First-principles data

## α-quartz SiO2 in P3221, Hf on Si's site next to N on O's site, charge +1, spin 1, about C1 symmetry, nucleus: O with 2 Si at 1.59 to 1.62 Å, 2.72 Å from the atom with the most spin
DD-PBE0 on HSE06 geometries results
¹⁷O isotropic hyperfine coupling constant: -1.33 MHz
electron–nuclear dipolar coupling constant T for ¹⁷O (A∥ = A_iso + 2T): -2.29 MHz
electric quadrupole interaction constant eQV_zz/h of O-17: -5.38 MHz
Voronoi spin population of the atom: 0.025 electrons

## reaction Ir(MeCp)(chd)* → Ir(chd)* + (MeCp)* on Ir(211) precovered with 7.7 CO per nm², 1.82 nm² cell, chd: 1,3-cyclohexadiene
harmonic transition-state theory on rev-vdW-DF2 results
remark: this method missed its lab check on clean surfaces' barriers; an adsorbate's ring lies on the surface, and has nearly left its metal; may be too fast, as any rise to the separated fragments isn't counted
log10 of the rate constant of the forward reaction in s⁻¹ at 200 °C: 11.7
log10 of the rate constant of the forward reaction in s⁻¹ at 300 °C: 12.0
log10 of the rate constant of the forward reaction in s⁻¹ at 400 °C: 12.2

## clean α-Al2O3(1-102) surface, ordered monolayer of the thiol C18H38S (R-SH → RS* + H*, R = octadecyl, H* on a surface anion), 4.11 molecules per nm², 1 per cell
rev-vdW-DF2 results
remark: this kind of calculation missed its lab check; such changes were mostly too negative
Φ_coated − Φ_uncoated (step in E_vac at zero band bending): 0.22 eV

## reaction AlH3(N(CH3)3)* → AlH3* + N(CH3)3* on Al-terminated Al3Ti(110) precovered with 17.9 Ti per nm², 1.4 nm² cell
rev-vdW-DF2 results
remark: this method missed its lab check on clean surfaces' barriers; the surface itself rearranges; the program warned about an electronic state; further bonds break past the saddle
ETS − E(gas-phase reactant): -3.43 eV
transition-state destabilization relative to the clean surface, both energies referenced to the gas (positive = less stable): -2.55 eV

## polar orthorhombic (Pca21) Hf0.75Zr0.25O2 with Si on 3.12% of the cation sites, stress-free, one quasi-random Hf23Zr8SiO64 cell, uniform polarization reversal with oxygen crossing the cation planes, through Pbcm
PBEsol results
remark: not checked against measurements
switching barrier Eb: 165.3 meV per formula unit
E_reversed − E_initial (dopants fixed in place): -0.9 meV per formula unit
half the switched polarization along c: 72.7 μC cm⁻²

## CaTiO3 (perovskite, 8 f.u.) with Bi-for-Ca substitution (×2) and Ca vacancy (×1), lowest arrangement found, stress-free, space group Pm, pseudocubic axes a ≤ b ≤ c
PBEsol on r2SCAN+rVV10 geometries results
remark: this method missed its lab check
ε∞ along a: 6.71
high-frequency dielectric constant along b: 6.53
c-axis electronic dielectric constant: 6.67

## beta-gallium sesquioxide in C2/m, monoclinic, oxygen vacancies, threefold (two tetrahedral Ga neighbors) O site, charge +2
HSE06 (partly with r2SCAN force constants) + T-matrix results
remark: not checked against measurements; the defect's scattering is probably a little low; a charged defect's resonance can depend on the cell's size; a lower structure may have been missed; this charge state may not be the stable one
minimum resonant phonon-scattering frequency, sharp or broad, from the phase shifts δ(ω): 1.8 THz

## interstitial C near the interface of nitrided SiO2 on the polar faces of 4H-SiC, 0.6 Å into the amorphous SiO2 from interface 2, the C face, (000-1), of 4H-SiC against nitrided SiO2, bonded to 2 C at charge +2, bonded to 1 C + 3 Si at charge -2
TASK results
remark: one site in one model; shallow levels aren't counted; includes a wider rearrangement of the stack; its rebonding leaves an atom further out short of a bond; the defect moves or rebonds away from this site
stable charge state q at EF = EV (4H-SiC): 1 e
stable charge state at the CBM of 4H-SiC: 0.00 e

## the gas-phase insertion BBr3 + GeH2 → BBr2GeH2Br
r2SCAN-D4//ωB97X-D3(BJ) results
ΔHr(T = 298 K): -183.8 kJ/mol

## adsorbed HCl on CoSi(100) (mixed Co/Si termination, H precoverage 15.4 nm⁻²), 1.17 nm² cell
RPBE//rev-vdW-DF2 results
remark: the same calculation in rev-vdW-DF2 missed its lab check on clean surfaces
adsorption energy E_ads (negative = bound): 0.03 eV

## MoN in Pnma, interstitial F, most stable site, F next to 3 Mo and 4 N, host N displaced off the lattice sites
r2SCAN results
nearest F–Mo separation: 2.01 Å
nearest F–N separation: 2.06 Å
off-center displacement of F from the vacancy at the nearest ideal N site: 0.92 Å

## otherwise uncovered (10-10) surface of InN, reaction NH3(g) + C2H5* → NH2* + C2H6(g) (exchange with a surface group; the molecule's H atom bonds to the surface group's C atom, and the rest of the molecule stays on the surface) at a surface In atom, a neighbouring N bears H, 1.61 nm² cell
rev-vdW-DF2//r2SCAN+rVV10 results
remark: not checked against measurements; the barrier may be largely the molecule's release from another site
activation energy from the adsorbed state: 1.50 eV
ΔE‡ measured from the infinitely separated reactants: 0.16 eV
reverse barrier height with respect to the products in their adsorbed state: 0.39 eV

## the aqueous cleavage of the Si-H bond of SiH(NH2)2-H (a cluster model of hydrogen-rich nitride or polysilazane) by F⁻, 3 further explicit waters, etchant at 1 mol/L, associative path
ωB97M-V/C-PCM//B3LYP-D4 results
remark: this method missed its lab check; the change with temperature is unreliable
log10 of the reaction rate per bond in 1/s from the Eyring equation at 80 °C with 1 M etchant: -1.0

## a single Sb adatom at a B step (with a triangular microfacet) of Rh(111)
RPBE results
remark: not checked against measurements
adsorption energy of the adatom attached to the step from the lower terrace, free-atom reference (negative = bound): -4.565 eV

## interstitial H in amorphous In-Sn-Zn oxide (In:Sn:Zn = 4:1:1), charge -1, with H bonded to In at 1.82 Å, In at 1.95 Å, and 2.67 Å from the nearest O
r2SCAN results
remark: a learned potential made the glass; this method's wavenumbers just missed their lab check
harmonic ν_max of H: 1586 cm^-1
Bader charge of H: -0.43 e

## the reaction CH3OH* → CH2OH* + H* on Ru(10-15) precovered with 5.9 C2H5 per nm², 1.35 nm² cell
optB88-vdW//rev-vdW-DF2 results
remark: the same calculation in rev-vdW-DF2 missed its lab check on clean surfaces' barriers; the layer rearranges into a higher form than its reference, and a lower one may exist; the layer rearranges into a lower form than its reference; the layer has a lower arrangement that the search missed; the barrier may be too high, as the path starts above the reactants' lowest state; the search may have missed a lower arrangement of the layer
reverse activation barrier from the separately adsorbed products: 1.04 eV

## cubic gold dialuminide in Fm-3m, cubic
RPBE on rescaled r2SCAN geometries results
remark: not checked against measurements
bulk ballistic conductance per unit area along [1-21] at 300 K: 0.728 ×10¹⁵ S/m²

## GaN(10-10) (clean surface), Cl atom (bonded to Ta) of intact adsorbed TaCl5, coverage 1.01 per nm²
r2SCAN+rVV10 results
remark: partly dissociated, with a bond stretched by over 18%
length of the Cl–Ta bond: 2.34 Å
vertical offset Δz from the highest non-H atom of the pre-adsorption surface: 3.9 Å

## wurtzite aluminium nitride in P63mc, hexagonal, Sc_{Al}-H_{i} associate, charge -1, atom: Al with 1 H at 1.78 Å and 4 N at 1.88 to 1.96 Å, 1.8 Å from the defect
r2SCAN results
ground-state Bader charge of Al: 2.41 e
change in Al Bader charge relative to the perfect crystal: 0.01 e

## gaseous WOCl4(py)⁺, doublet, cation of: tetrachlorooxo(pyridine)tungsten
ωB97X-D3(BJ) results
E_ZPE: 2.766 eV

## cubic trimolybdenum silicide in Pm-3n, cubic, Ir_{Si}, rich limits set by the pure elements or spontaneous vacancies, ignoring other compounds
PBEsol on r2SCAN geometries results
remark: not checked against measurements
solution energy of Ir under Mo-rich conditions, relative to bulk Ir: -0.22 eV
solution energy of Ir under Si-rich conditions, relative to bulk Ir: 1.26 eV

## yttrium-doped HfO2 in the polar Pca2_1 phase, Y on 12.5% of cation sites with compensating V_O on 3.12% of O sites, clamped to the polar phase's (001) plane at +2% biaxial strain, in its own lowest orientation, one quasi-random Hf28Y4O62 cell
r2SCAN+rVV10 results
remark: not checked against measurements
short lattice constant of the pseudocubic cell: 5.002 Å
intermediate pseudocubic lattice constant: 5.158 Å
maximum pseudocubic lattice parameter: 5.349 Å

## amorphous In-Ga mixed oxide with a molar In-to-Ga ratio of 1:2, O atom (bonded to 1 In and 2 Ga at 1.87 to 2.22 Å), defect-free, quenched sample 3
r2SCAN with semicore states results
remark: such values missed their lab check; a learned potential made the glass
¹⁷O quadrupolar coupling constant C_Q: 4.09 MHz

## Ta(NMe2)5 adsorbed on fluorinated rutile TiO2(110), with 5.2 terminal F and 5.2 bridging F per nm², coverage 0.87 per nm², intact
RPBE-D3//r2SCAN+rVV10 results
remark: not checked against measurements; the gap nearly closes, so it's sensitive to the cell and method; depends on the slab's thickness; the surface is metastable, as it has a lower form; at best metastable, as a reacted form is lower in r2SCAN+rVV10
adsorption energy (negative if bound): -1.62 eV